Simulation summary

[r²SCAN+rVV10] KPaF6 (space group P-31c): formation enthalpy = -3.83 eV atom⁻¹